First-principles data

compound	symmetry	system	theory	remark	electronic DOS in a window of about ±0.4 eV centered on the Fermi energy [states/eV per atom]
orthorhombic Ga4As3Bi	Pmm2, no. 25	point defect Si_{As} (site 1 of 2), dopant: Si, 16.7%	PW91	-	0.152
rhombohedral Hf2CuAl3	R-3m, no. 166	neutral point defect Cu_{Al}, 24-atom host supercell	PBE	-	0.758
tetragonal ZrTi4N5	I4/m, no. 87	point defect Mo_{Ti}, 1 out of 16	LDA	-	0.411
B2 RhAl	Pm-3m	-	PBE	doubtful	0.306